Computed values

Crystal & Symmetry & Case & Theory & Remark & Result \\
\hline
FeI2 & P-3m1 & sheet, 4 layers & DFT-LDA & - & WF 4.80 eV \\
Ta$_2$VN$_3$ & P3 & - & DFT (PBE) & - & lattice constant a 5.140 Å; lattice constant c 5.715 Å \\
BiSbS$_3$ & R3m & sheet, 2-layer-thick film & PBE+D3(BJ) & doubtful & valence band maximum below the vacuum level 5.80 eV \\
ZrTiO4 & Pmma & (100) surface, 5.8 Å film & r2SCAN meta-GGA & - & mean nearest-neighbor separation 1.918 Å; geometric slab thickness excluding atomic radii 4.971 Å; separation of the closest pair of atoms 1.790 Å \\
SnBiSbTe4 & R3m & sheet, 2 layers & LAK & doubtful & valence band maximum below the vacuum level 4.74 eV \\
Ru$_5$Rh$_2$ & C2/m & gold-for-rhodium substitution, 1-in-10 replacement & DFT (PBEsol) & - & energy of substitution 0.69 eV \\
Zn$_2$HfSnO$_6$ & Cm & - & SevenNet-l3i5+D3(BJ) (machine-learned potential) & - & isotropic aggregate V$_S$ 2.535 km s⁻¹; θ$_D$ from elastic constants 365.4 K \\
ordered Ta$_{0.5}$Nb$_{0.5}$Se$_4$ & P422 & - & DFT (PBE) & - & volume per atom 23.2 Å3/atom \\
WSiGe & Cmmm & (010) surface, 15.9 Å film & RPBE & - & density of states within about 0.2 eV of the Fermi energy 0.355 states/eV per atom \\
orthorhombic strontium fluoride & - & - & PBE0@PBE & - & theoretical band-gap energy 10.31 eV \\
P-gold(I) bromide & - & sheet, 5-layer-thick film & HSE06@PBE & - & electron affinity (EA) 3.38 eV \\
PtPdSi$_2$ & Pmc2$_1$ & - & r2SCAN meta-GGA & - & density of states within about 0.2 eV of the Fermi energy 0.225 states/eV per atom \\
3R-molybdenum disulfide & - & sheet, 4-layer-thick film & DFT-LDA & - & cleavage energy E$_{cl}$ 0.21 J/m2 \\
Sn$_2$GeSe$_6$ & P$\bar{3}$m1 & niobium-for-tin substitution, 1-in-8 replacement & r2SCAN+D3(BJ) & - & density of states within about 0.4 eV of the Fermi energy 0.154 states/eV per atom \\
(11$\bar{2}$0) MgCdZn$_3$S$_5$ surface & R3m & 3.9-Å-thick slab & PET-OMat-S (machine-learned potential) & - & surface formation energy 0.31 J/m2 \\
Ni3Ga & - & (111) film, about 8 Å thick, with Si for the outermost Ga & RPBE & - & WF 4.43 eV \\
ordered Sc$_{0.5}$In$_{0.5}$N & P4/mmm & - & DFT (PBEsol) & - & lattice constant a 3.214 Å; lattice constant c 4.597 Å; crystal density 6.567 g/cm³; mean nearest-neighbor separation 2.273 Å; separation of the closest pair of atoms 2.273 Å \\
Sn3Si7 & Cm & neutral Si vacancy (site 1 of 7), 30-atom cell & HSE06 hybrid DFT & doubtful: the moment doesn't fit the electron count, so bands are partly filled on this k-mesh & theoretical energy gap between occupied and unoccupied states 0.000 eV; total magnetic moment per cell 1 μ_B; maximum site-projected spin moment 0.166 μ_B \\
W$_3$Ge$_2$Si$_4$ & Fmm2 & - & DFT (PBEsol) & - & lattice constant a 4.584 Å; lattice parameter b 13.75 Å; lattice constant c 7.948 Å; crystal density 10.73 g/cm³; mean nearest-neighbor separation 2.607 Å; separation of the closest pair of atoms 2.594 Å \\
CuHgSBr & Pmma & selenium-for-bromine substitution (site 1 of 2), 12.5% Se doping & DFT (PBEsol) & doubtful: the moment doesn't fit the electron count, so bands are partly filled on this k-mesh & total magnetic moment per cell 0.756 μ_B; maximum site-projected spin moment 0.138 μ_B \\
FeB-type TiSi & Pnma & - & WC & - & density of states within about 0.2 eV of the Fermi energy 0.312 states/eV per atom \\
(110) Zn$_2$SO surface & P4/mmm & 7.1-Å-thick slab & revPBE & - & electron affinity (EA) 4.25 eV \\
TaMoO$_4$ & P2$_1$/c & - & DFT (PBE) & - & lattice constant a 5.672 Å; lattice parameter b 4.958 Å; lattice constant c 5.713 Å; crystal density 8.123 g/cm³; mean nearest-neighbor separation 2.006 Å; angle β between the conventional lattice vectors a and c 119.8 ° \\
CdMgBr2I2 & Pmm2 & Te substituting for I (next to 2 Cd), 1 in 8 & DFT-LDA & doubtful & energy of substitution 2.05 eV \\
Fe2Ni & I4/mmm & (110) surface, 5.3 Å film & DFT (PBE) & - & mean nearest-neighbor separation 2.466 Å; geometric slab thickness excluding atomic radii 3.478 Å; separation of the closest pair of atoms 2.456 Å \\
Cu$_2$AlGaS$_4$ & I$\bar{4}$ & - & r2SCAN meta-GGA & - & orientationally averaged electronic relative permittivity ε$_r$,∞ 6.650; directionally averaged long-wavelength refractive index 2.579 \\
ordered Si$_{1.5}$Ge$_{0.5}$C & P2$_1$ & nitrogen-for-carbon substitution (site 1 of 2), 1-in-8 replacement & DFT (PBE) & - & energy of substitution 0.23 eV \\
FeB-type hafnium monosilicide & Pnma & neutral hafnium vacancy, simulation box of 32 atoms & DFT (PBE) & - & density of states within about 0.4 eV of the Fermi energy 0.366 states/eV per atom \\
ordered W$_{0.5}$Mo$_{0.5}$Se$_2$ & Pmma & - & PBE+D3(BJ) & doubtful & electron band mass 0.64 mₑ \\
(110) ordered Sc$_{0.5}$Al$_{0.5}$N surface & P4/mmm & 6.4-Å-thick slab & PET-OMAD-S+D3(BJ) (machine-learned potential) & - & surface formation energy 1.80 J/m2 \\
TiInO3 & R3c & - & MACE-MPA-0 (machine-learned potential) & - & polycrystalline shear modulus in the Voigt-Reuss-Hill approximation 50.51 GPa; aggregate Young's modulus Y (VRH) 136.8 GPa; highest phonon frequency at q = 0 for the cell used in the calculation 578.5 cm⁻¹ \\
(11$\bar{2}$0) InScO$_3$ surface & R3c & 8.2-Å-thick slab & HSE06 hybrid DFT & - & theoretical minimum direct energy gap 3.307 eV \\